pristine RuAl(110), surface Ru atom (bonded to 6 Al and 4 Ru, and to C and Al of the adsorbate; 0.1 Å above the adsorbate-free surface's top heavy atom) beside reacted AlMe2(OiPr) (split into C4H10AlO (on Al and Ru) and CH3 (on Ru)), coverage 1.00 per nm²; r2SCAN+rVV10 (remark: other products may be lower); minimum Ru–Al bond length 2.54 Å; maximum Ru–Al bond length 2.73 Å; shortest Ru–Ru bond length 2.81 Å; longest Ru–Ru bond length 3.12 Å; d(Ru–C_ads) 2.19 Å; d(Ru–Al_ads) 2.53 Å